Calculated properties

| Crystal | Space group | System | Theory | Remark | Result |
|---|---|---|---|---|---|
| α-Al<sub>2</sub>O<sub>3</sub> | R-3c | lithium substituting for aluminum (Li<sub>Al</sub>), charge state -2 | r²SCAN | such values missed their lab check, which had only other elements | initial-state Al 2p binding-energy shift from the perfect crystal (one atom 2.7 Å from the defect's centre, the lower in value of 2 sorts there) -1.23 eV; initial-state Al 2p binding-energy shift from the perfect crystal (mean over 3 atoms 2.7 Å from the defect's centre, the higher in value of 2 sorts there) -1.01 eV; initial-state Al 2p binding-energy shift from the perfect crystal (mean over 3 atoms 3.1 Å from the defect's centre) -0.87 eV |
| wurtzite AlN | P63mc | Ga on Al's site next to a vacancy of N, charge -1 | r²SCAN | such values missed their lab check, which had only other elements | initial-state Al 2p binding-energy shift from the perfect crystal (one atom 2.1 Å from the defect's centre) 0.07 eV; initial-state Al 2p binding-energy shift from the perfect crystal (mean over 2 atoms 2.4 Å from the defect's centre) -0.27 eV; initial-state Al 2p binding-energy shift from the perfect crystal (mean over 2 atoms 3.2 Å from the defect's centre, the lower in value of 2 sorts there) -0.55 eV; initial-state Al 2p binding-energy shift from the perfect crystal (mean over 2 atoms 3.2 Å from the defect's centre, the higher in value of 2 sorts there) -0.44 eV; initial-state Al 2p binding-energy shift from the perfect crystal (one atom 3.9 Å from the defect's centre) -0.41 eV; initial-state Al 2p binding-energy shift from the perfect crystal (one atom 4.0 Å from the defect's centre) -0.71 eV |